First-principles data

With DFT-HSE06, we obtain for Ta2V (I4/mmm) (on the lattice of Ta2Nb) an average DOS within approximately ±0.2 eV of the Fermi level of 1.190 states/eV per atom and an average Fermi velocity of 5.074 10⁵ m/s.
With DFT-PBEsol, we obtain for Ga2InAlN2As2 (Pm, no. 6) (+4.5% equibiaxial strain in (001)) a calculated band-gap energy of 0.00 eV.
Calculations on Ga5P2As3 (I-4m2, no. 119) with GFN1-xTB (tight binding) yield an average volume per atom of 23.4 Å3/atom.
With DFT-HSE06, we obtain for ZnHgCdMgS4 (Pm, no. 6) a lowest optical-branch frequency at the BZ center (negative for an imaginary mode) of 36.72 1/cm.
With TPSS, we obtain for ZrSiC2 (P63mc, no. 186) an average volume per atom of 13.4 Å3/atom.
With rSCAN, we obtain for PtAl3 (Pmmn) an average DOS within approximately ±0.2 eV of the Fermi level of 0.389 states/eV per atom.
With DFT-HSE06, we obtain for GaSc2Si2 (P4/mbm, no. 127) an elastic stiffness c33 of 190.8 GPa, an elastic stiffness c44 of 91.04 GPa, a Poisson's ratio (Hill) of 0.218, a longitudinal wave velocity of the polycrystalline aggregate of 6.877 km/s, a transverse sound velocity vt of the polycrystalline aggregate of 4.132 km/s and an elastic Debye temperature θD of 526.3 K.
Calculations on ZnBeTe2 (Pmc21, no. 26) with DFT-PBEsol yield a static k value of 9.8.